First-principles data

We ran DFT (r2SCAN) on an O atom (bonded to 2 In and 1 Ga; 3.57 Å from the defect) at an O vacancy holding two H (charge 0; as two H on metals; the missing O was bonded to 1 In, 1 Ga and 1 Zn; nearest metals Ga at 2.0 Å, Zn at 2.2 Å, In at 2.2 Å, Ga at 3.0 Å and Zn at 3.7 Å) in a-InGaZnO<sub>4</sub> at a low density of 4.75 g/cm³ (remark: not checked against measurements; a learned potential made the glass; with the core hole its sign may differ) and found that its ΔE<sub>B</sub>(O 1s, initial state) with respect to the pristine-film O average is 0.26 eV and its O 1s BE shift (initial state only, same atom, defective minus pristine) is 0.05 eV.